Simulation summary

O₁₂Sc₄Zr₃ (#2) was studied in r²SCAN, where its atomic volume equals 11.7 Å³/atom.
Within r2SCAN+rVV10, AsMgNa (#129) is found to have a compression modulus of 37 GPa.
o-ErMnO₃ (1 0 0) was studied in r²SCAN (remark: 4f levels left out), where its ionization energy equals 4.72 eV.
Li2RhGa (F-43m) was studied in r²SCAN, where its shear modulus G equals 38 GPa and its elastic modulus equals 100 GPa.
Within HSE06, Ag₄CdGe₂S₇ (#9) is found to have a computed VBM–CBM gap of 1.86 eV.
L21 MgNi₂Sn was studied in r²SCAN, where its formation energy per atom equals -0.23 eV/atom.
The (11-1) surface of NiTeO4 (P21/c) was studied in r2SCAN+U, where its E_surf equals 1.07 J/m².
Within r2SCAN+rVV10, AgCdGaTe3 (Cc) is found to have a shear modulus G of 15 GPa and an elastic modulus of 41 GPa.
Within PBEsol, GdHg₃ (11-20) (#194) is found to have an electron work function of 4.12 eV.
Within r²SCAN, C₂Nb₂Ti (#15) is found to have a compression modulus of 211 GPa.
Within r²SCAN, Au₃In₃Nd (0 1 2) (#59) is found to have an electron work function of 4.26 eV.
CoMgNi (#38) was studied in r²SCAN, where its compression modulus equals 127 GPa.
Within r²SCAN, OsSb₅Ti₁₀ (2 1 1) (#97) is found to have an E_surf of 1.58 J/m².
Bi₃O₆Sc (#148) was studied in r²SCAN, where its formation energy per atom equals -1.87 eV/atom.
GeAs4Se8 (F-43m) was studied in r2SCAN+rVV10, where its atomic volume equals 25.4 Å³/atom.
Within r²SCAN, HgO₂Sr (#166) is found to have a D_calc of 6.58 g/cm³, a ΔE vs. competing phases of -161 meV atom⁻¹ and an E_coh per atom of 3.84 eV/atom.